Computed values

[r2SCAN] MgAg6Al3 in P21/m: formation energy = -0.07 eV/atom